Simulation summary

crystal, system, method, remark, "change in enthalpy on reaction, ΔH, at 298 K [eV]"
the reaction Rh(CH2CHCH2)(CO)2(g) + 3 O3(g) → Rh(s) + 5/6 CH3CHCH2(g) + 5/2 CO2(g) + 3 O2(g), -, ωB97M(2) with measured sublimation enthalpies, the same calculation in ωB97M-V missed its lab check, -13.23
reaction Mo(N(CH3)2)4(g) + 8/7 HCHO(g) → Mo(s) + 24/7 HN(CH3)2(g) + 4/7 HCN(g) + 8/7 CO(g) + 4/7 CH3(g), -, CCSD(T) with measured sublimation enthalpies, -, -0.38
reaction Ru(C6H6)(chd)(g) + 5 CH3CH2OH(g) → Ru(s) + 5 CH3CHO(g) + 6 C2H4(g), "chd: 1,3-cyclohexadiene", ωB97M(2) with measured sublimation enthalpies, the same calculation in ωB97M-V missed its lab check, 4.81